compound; system; method; remark; spin-up minus spin-down s-electron count in the atomic PAW sphere [electrons]; l = 1 projected spin population in the atom's PAW augmentation sphere [electrons]; n_d↑ − n_d↓ in the atom's PAW sphere [electrons]
low-density a-InGaZnO4 (ρ = 5.24 g/cm³); "In atom (neighbours O at 2.10, 2.14, 2.16, 2.18 and 2.18 Å; nearest metal Ga at 3.36 Å; 3.1 Å from the defect) at interstitial H (charge 0; as H on metal; nearest metals In at 2.3 Å, Ga at 3.1 Å, In at 3.1 Å, Zn at 3.2 Å and In at 3.2 Å)"; r²SCAN; "a learned potential made the glass; this form is never the stable one in HSE06"; -0.002; -0.002; 0.000